Calculated properties

Q: What does r2SCAN give for Mn at the Σ9 (111)/(-1-15)[1-10] asymmetric tilt grain boundary in fcc Cu (substituting for Cu 3.2 Å from the boundary plane, one solute atom per 1.00 nm²) (remark: this method missed its lab check)?
A: The E_seg relative to a substitutional site in bulk Cu (negative if bound) is -0.15 eV.